{"compound": "indium zirconium titanium fluoride (In₂ZrTiF₁₀)", "space_group": "Cm, #8", "method": "HSE06", "theoretical band gap [eV]": 2.47}
{"compound": "scandium cobalt nickel germanide (ScCoNiGe₂)", "space_group": "I4̄m2, #119", "system": "(100) surface plane, 3.8 Å thin film", "method": "r2SCAN", "theoretical band gap [eV]": 0.00}